Simulation summary

When AlB2N3 (Imm2) (at 20 GPa) is calculated with r2SCAN, the largest B–ligand distance in the first coordination shell is 1.601 Å and the volumetric change is -5.666 %.